Simulation summary

tetragonal ordered Hf0.2Zr0.8C (I4/mmm, tetragonal), neutral vacancy on the C sublattice (next to 4 Hf and 2 Zr), 50-atom simulation cell
functional: DFT-PBEsol
average nearest-neighbor outward relaxation at the defect site: 0.090 Å
largest displacement magnitude among host-lattice atoms: 0.091 Å

Sc4AsTe4 (C2/m), (010) surface, 6.0 Å film
functional: DFT-r2SCAN
work function Φ: 4.09 eV

hexagonal Ta2NiAl3(10-10) slab (P63/mmc, hexagonal), 4.4 Å thick film
functional: DFT-PBEsol
surface energy: 2.39 J m-2

monoclinic Bi2Si2O7(110) slab (C2/m, monoclinic), 11.1 Å thick film
functional: DFT-r2SCAN
VBM depth below vacuum: 6.46 eV